Calculated properties

r2SCAN run on Zr4Ga2Al9Si [Pmmm] finished: NN Al–Al separation = 2.81 Å, minimum Al–Si interatomic distance = 2.81 Å, minimum Zr–Al interatomic distance = 2.81 Å, minimum Zr–Si interatomic distance = 2.81 Å, minimum Zr–Ga interatomic distance = 2.82 Å
r2SCAN+rVV10 run on La6SbSe2S3 [C2/m] finished: minimum La–S interatomic distance = 2.92 Å, minimum La–Se interatomic distance = 3.07 Å, minimum La–Sb interatomic distance = 3.14 Å
r2SCAN run on Hg2Na2PoO6 [C2/m] finished: minimum Po–O interatomic distance = 1.97 Å, minimum Hg–O interatomic distance = 2.02 Å, minimum Na–O interatomic distance = 2.37 Å
r2SCAN+U+rVV10 run on RbLiMnCl4 [P21/m] finished: minimum Li–Cl interatomic distance = 2.24 Å, minimum Mn–Cl interatomic distance = 2.41 Å, minimum Rb–Cl interatomic distance = 3.12 Å
r2SCAN run on KH2Te [Cmcm] finished: NN H–H separation = 0.75 Å, minimum K–H interatomic distance = 2.96 Å, NN Te–Te separation = 3.09 Å
r2SCAN run on AuGeP2O8 [C2/m] finished: minimum P–O interatomic distance = 1.52 Å, minimum Ge–O interatomic distance = 1.84 Å, minimum Au–O interatomic distance = 2.02 Å
r2SCAN+rVV10 run on C14H15N3O5S2 [P1] finished: minimum C–S interatomic distance = 1.73 Å
r2SCAN+rVV10 run on Pb3SnSe4 [P4/mmm] finished: minimum Sn–Se interatomic distance = 3.01 Å, minimum Pb–Se interatomic distance = 3.04 Å
r2SCAN run on Sr2Ge3O8 [P21/c] finished: minimum Ge–O interatomic distance = 1.70 Å, minimum Sr–O interatomic distance = 2.47 Å
r2SCAN run on Al3CuPt4 [I4/mmm] finished: minimum Pt–Al interatomic distance = 2.61 Å, minimum Pt–Cu interatomic distance = 2.70 Å
r2SCAN run on CdKRbO2 [I4mm] finished: minimum Cd–O interatomic distance = 1.96 Å, minimum Rb–O interatomic distance = 2.74 Å, minimum K–O interatomic distance = 2.75 Å
r2SCAN+rVV10 run on C2H5CdN3O5S [P-1] finished: minimum O–H interatomic distance = 0.98 Å, minimum N–H interatomic distance = 1.05 Å, minimum C–H interatomic distance = 1.08 Å, minimum C–N interatomic distance = 1.32 Å, minimum O–S interatomic distance = 1.47 Å, minimum Cd–N interatomic distance = 2.27 Å
r2SCAN run on Zr3Se4 [C2/m] finished: minimum Zr–Se interatomic distance = 2.68 Å
r2SCAN run on TaGa5La3O14 [P321] finished: minimum Ga–O interatomic distance = 1.81 Å, minimum Ta–O interatomic distance = 2.02 Å, minimum La–O interatomic distance = 2.44 Å
r2SCAN run on PtRh2Mg3GdLa2 [Amm2] finished: minimum Mg–Pt interatomic distance = 2.70 Å, minimum Mg–Rh interatomic distance = 2.87 Å, minimum La–Rh interatomic distance = 3.00 Å, minimum Gd–Pt interatomic distance = 3.02 Å
r2SCAN+rVV10 run on Au2CuRb3Cl9 [P-3m1] finished: minimum Cu–Cl interatomic distance = 2.41 Å, minimum Au–Cl interatomic distance = 2.52 Å, minimum Rb–Cl interatomic distance = 3.49 Å